Simulation summary

compound, space group, method, result
Mg2CuAg, Fm-3m, DFT (r2SCAN), dNN(Mg–Ag) 2.79 Å; dNN(Mg–Cu) 2.79 Å
Ba2NiPaO6, Fm-3m, r²SCAN+U, average Bader volume per Ba atom 22.2 Å3; average Bader volume per Ni atom 8.2 Å3; average Bader volume per Pa atom 14.6 Å3; average Bader volume per O atom 13.0 Å3
Ba6TeSe2S3, C2/m, r²SCAN+rVV10, elastic constant C11 90.6 GPa; elastic constant C12 15.9 GPa; elastic constant C13 17.6 GPa; elastic constant C22 71.5 GPa; elastic constant C23 37.5 GPa; elastic constant C33 69.3 GPa
C12H11BrN2O, P-1, r²SCAN+rVV10 shifted to the HSE06 gap, calculated energy difference ΔE (absorption onset minus band gap) 0.12 eV; threshold energy for direct absorption of 10 per micrometer 3.05 eV; direct-transition absorption coefficient α(589 nm) 0.00 per μm; ideal solar cell efficiency for a 0.5 μm thick absorber with direct absorption only 3.9 %